formula	method	valence offset (film less substrate) [eV]	conduction offset (film less substrate) [eV]
tetragonal Cu2WS4(001) deposited on rhombohedral MoS2(0001)	r2SCAN+rVV10 with HSE06 band edges	-0.650	0.241
zircon-type HfSiO4(110) deposited on orthorhombic Ca2Ge(100)	r2SCAN+rVV10 with HSE06 band edges	-5.78	0.813